DFT results

| crystal | space group | case | theory | remark | result |
|---|---|---|---|---|---|
| Br6 Cr1 Fe1 | - | ultrathin sheet, in-plane strain: +0.8%, biaxial | revPBE | not the ground state | total magnetic moment per atom 1.00 μB per atom |
| MnP-type PtGe | Pnma | +1% biaxial strain in the (001) plane, other dimensions held | SevenNet-0 (machine-learned potential) | - | E(ε) − E(0) 2.475 meV per atom; ⟨σ$_{∥}$⟩ (tension positive) 2.274 GPa |
| CoAl7 | P-6m2 | - | DFT-PBEsol | - | mass per unit volume 3.390 g cm⁻³; mean nearest-neighbor separation 2.667 Å; lattice parameter a 2.822 Å; cell length c 17.60 Å; average nearest-neighbor distance at the 6-coordinate Co site 2.410 Å |
| ordered BaHf$_{0.5}$Zr$_{0.5}$O$_{3}$ | No. 225 | - | DFT-PBE | doubtful | reciprocal of the direction-averaged inverse hole effective mass 1.218 mₑ |